Calculated properties

Formula  Space group  System  Method  Remark  Result
α-quartz GeO2  P3221  (0001) surface, 7.7 Å film  PBE+D3(BJ)  doubtful: it includes the strain energy of another functional's geometry  surface formation energy 0.86 J/m²
tetragonal In2AlAs3  #119  (100) facet, 8.4 Å thin film  r²SCAN  -  EA 3.88 eV